{"formula": "Sr2ScRuO6", "sg": "Fm-3m", "xc": "MACE-MPA-0 (machine-learned potential)", "remark": "not the ground state", "cell volume per atom [Å³/atom]": 13.2}
{"formula": "Cd4SSe2Te", "sg": "C2/m", "xc": "PET-OMAD-S (machine-learned potential)", "G_VRH [GPa]": 28.43, "modulus of elasticity (Hill average) [GPa]": 73.72, "polycrystalline Poisson's ratio ν (Hill average)": 0.296, "aggregate compressional wave velocity V_P [km s⁻¹]": 3.759, "isotropic aggregate V_S [km s⁻¹]": 2.022, "elastic Debye temperature θ_D [K]": 236.7}
{"formula": "Mg2SeTe", "sg": "R-3m", "xc": "DFT (r2SCAN)", "remark": "without LO-TO splitting", "top zone-centre optical mode [cm⁻¹]": 308}
{"formula": "copper dialuminide", "sg": "Cmcm", "case": "in the RhAl2 lattice", "xc": "DFT (r2SCAN)", "mean distance to the closest neighbouring atom [angstrom]": 2.642, "mean distance d_avg of the 12 nearest atoms from the Cu site [angstrom]": 2.703}
{"formula": "SrLa2S2F4", "sg": "I4/mmm", "case": "-1% (001) biaxial strain", "xc": "HISS+SOC", "computed bandgap energy [eV]": 2.99}
{"formula": "Na2InGaH4", "sg": "Amm2", "case": "under uniaxial strain of +2.4% in the [001] direction", "xc": "DFT (r2SCAN)", "maximum first-shell Na–neighbour separation r_max [angstrom]": 2.603, "mean strain normal to the load axis [%]": -0.254}
{"formula": "SnGeAs2", "sg": "I-42d", "xc": "hybrid DFT (HSE06)", "cell volume per atom [Å³/atom]": 25.2}
{"formula": "SrSiN2", "sg": "I-42d", "xc": "AFQMC", "cohesive energy [eV atom⁻¹]": 5.351}
{"formula": "TiNb2Ga", "sg": "P4/mmm", "xc": "DFT (r2SCAN)", "ΔH_f [eV atom⁻¹]": -0.29}
{"formula": "TaRh3", "sg": "P63/mmc", "xc": "MACE-MPA-0 (machine-learned potential)", "ΔH_f [eV atom⁻¹]": -0.57}
{"formula": "K2VI3F", "sg": "Immm", "xc": "hybrid DFT (HSE06)", "cell length a [angstrom]": 4.220, "length of lattice vector b [angstrom]": 5.807, "c-axis length [angstrom]": 18.59, "mass per unit volume [g/cm3]": 3.855, "mean distance to the closest neighbouring atom [angstrom]": 2.854}
{"formula": "KTlInTaSe4", "sg": "I222", "xc": "DFT (PBEsol)", "B_0 [GPa]": 21}